Calculated properties

[AFQMC on the volume (with the RPA's size correction)] InCuSiS4 (#82): bulk modulus by AFQMC = 47.2 GPa, volume by AFQMC = 21.43 Å³ per atom, correction by AFQMC to the volume = -1.7 %